Calculations on BaAu2SnSe4 (I222) with r²SCAN+rVV10 yield a mean on-site force constant Φii of Ba of 42 N/m, a mean on-site force constant Φii of Au of 102 N/m, a mean on-site force constant Φii of Sn of 187 N/m and a mean on-site force constant Φii of Se of 116 N/m.
Calculations on BiAs2S4 (P1) with r²SCAN+rVV10 yield a mean on-site force constant Φii of Bi of 99 N/m, a mean on-site force constant Φii of As of 156 N/m and a mean on-site force constant Φii of S of 107 N/m.
With r²SCAN, we obtain for ZnSn2F6 (P21/c) a mean on-site force constant Φii of Zn of 182 N/m, a mean on-site force constant Φii of Sn of 185 N/m and a mean on-site force constant Φii of F of 95 N/m.
Calculations on La2MgSiO6 (R-3) with r²SCAN yield a mean on-site force constant Φii of La of 190 N/m, a mean on-site force constant Φii of Mg of 216 N/m, a mean on-site force constant Φii of Si of 447 N/m and a mean on-site force constant Φii of O of 216 N/m.
Calculations on K2SiAs2 (Ibam) with r²SCAN+rVV10 yield a mean on-site force constant Φii of K of 29 N/m, a mean on-site force constant Φii of Si of 198 N/m and a mean on-site force constant Φii of As of 120 N/m.
Calculations on TaSbF10 (P-1) with r²SCAN+rVV10 yield a mean on-site force constant Φii of Ta of 790 N/m, a mean on-site force constant Φii of Sb of 802 N/m and a mean on-site force constant Φii of F of 181 N/m.
With r²SCAN, we obtain for AgTeF6 (Fm-3m) a mean on-site force constant Φii of Ag of 100 N/m, a mean on-site force constant Φii of Te of 513 N/m and a mean on-site force constant Φii of F of 70 N/m.
With r²SCAN+U, we obtain for NiCr2GeO6 (R3) a mean on-site force constant Φii of Ni of 207 N/m, a mean on-site force constant Φii of Cr of 375 N/m, a mean on-site force constant Φii of Ge of 403 N/m and a mean on-site force constant Φii of O of 254 N/m.
Calculations on Ca2P2Se6 (R-3) with r²SCAN+rVV10 yield a mean on-site force constant Φii of Ca of 80 N/m, a mean on-site force constant Φii of P of 301 N/m and a mean on-site force constant Φii of Se of 118 N/m.
With r²SCAN, we obtain for LaO(O2) (Cmcm) a mean on-site force constant Φii of La of 185 N/m and a mean on-site force constant Φii of O of 202 N/m.
With r²SCAN+rVV10, we obtain for zinc-blende GaSb (F-43m) a mean on-site force constant Φii of Ga of 130 N/m and a mean on-site force constant Φii of Sb of 155 N/m.
Calculations on SrSbF5 (P21/c) with r²SCAN yield a mean on-site force constant Φii of Sr of 115 N/m, a mean on-site force constant Φii of Sb of 343 N/m and a mean on-site force constant Φii of F of 101 N/m.